DFT results

Q: What does r²SCAN give for As on S's site in zinc-blende CdS (F-43m) (remark: this charge state isn't settled)?
A: The As–S nearest-neighbour bond length for charge +1 is 2.36 Å and the As displacement from the ideal lattice site, charge state +1 is 0.71 Å.